defect chalcopyrite CdAl2S4 in I-4 by PET-OMAD-S (machine-learned potential) → bulk modulus 41 GPa [expt.: bulk modulus = 44.6 GPa (tetragonal)]